Simulation summary

crystal; case; functional; remark; BE(Hf 4f7/2) relative to E_vac of the surface prior to adsorption (single-line experimental calibration) [eV]
clean m-HfO2(-111); "surface Hf atom (bonded to 6 O, and to O of the adsorbate; 1.1 Å below the adsorbate-free surface's top heavy atom) beside reacted SOCl2 (split into ClOS (on Hf and O) and Cl (on Hf)), adsorbed at a surface density of 0.76 × 10¹⁴ per cm²"; PBEsol ΔSCF on r2SCAN+rVV10 geometries; "its lab check passed, but had no case like this; its calibration, in a metal, may not carry over; other products may be lower; less sure for a transition metal in a compound"; 21.47